Computed values

Crystal; Space group; Case; Method; Remark; Specific surface energy [J/m²]
ScRu4Sn6 (001); No. 121; 14.6 Å thick film; optB86b-vdW; doubtful: it includes the strain energy of another functional's geometry; 1.66
MnHgSe2; R-3m; (11-20) surface, 5.0 Å film; PET-OMat-S (machine-learned potential); -; 0.41
Fe5As (010); No. 65; 11.8 Å thick film; HSE06; doubtful: it includes the strain energy of another functional's geometry; 2.52
Nb5V (010); No. 12; 6.8 Å thick film; PET-MAD-S 1.6 (machine-learned potential); -; 2.19
CuZrF6 (001); No. 12; 12.4 Å thick film; PBEsol+U; doubtful: it includes the strain energy of another functional's geometry; 0.28
SrMgAu5; I-4m2; (100) surface, 14.3 Å film; PET-OMAD-S (machine-learned potential); -; 1.01
V8Au (100); No. 139; 4.4 Å thick film; r2SCAN; -; 3.04
Ti2RuB2 (100); No. 127; 11.6 Å thick film; HSE06; doubtful: it includes the strain energy of another functional's geometry; 3.98
Pb4GeTe5; I4; (100) surface, 15.0 Å film; PBEsol; -; 0.28
RuAsSe (100); No. 14; 11.2 Å thick film; revTPSS; doubtful: it includes the strain energy of another functional's geometry; 1.14
AgZn2AlSe4 (100); No. 121; 14.4 Å thick film; HISS; doubtful: it includes the strain energy of another functional's geometry; 0.64
ZrCoGe (010); No. 62; 7.8 Å thick film; HSEsol; doubtful: it includes the strain energy of another functional's geometry; 2.56